Q: What does LAK on r2SCAN geometries give for C-doped AlAs (F-43m, 6.25% of As sites substituted, 1.4×10²¹ cm⁻³) (periodic dopants in the neutral charge state, lattice vectors of the r2SCAN-relaxed undoped host, spin-orbit effects omitted) (remark: the same calculation in HSE06 missed its lab check)?
A: The plasma effective mass of holes (undoped host, rigid bands, same carrier density) is 0.593 mₑ and the bare plasma energy for the same number of holes in the rigid bands of the undoped host is 1.78 eV.